First-principles data

With HSE06, we obtain for Cu2HgGeTeS2Se (Cm) (remark: doubtful: it includes the strain energy of another functional's geometry) an energy of mixing from Cu2HgGeS3Se and Cu2HgGeTe3Se in the Cm structure of 24.29 meV/atom.